DFT results

We ran DFT-r2SCAN on cubic Ba₂O₆PdZr (space group Fm-3m) and found that its one-dimensional r.m.s. amplitude of vibration of barium atoms at 298 K is 0.073 Å, its one-dimensional r.m.s. amplitude of vibration of palladium atoms at 298 K is 0.046 Å, its one-dimensional r.m.s. amplitude of vibration of zirconium atoms at 298 K is 0.055 Å and its one-dimensional r.m.s. amplitude of vibration of oxygen atoms at 298 K is 0.081 Å.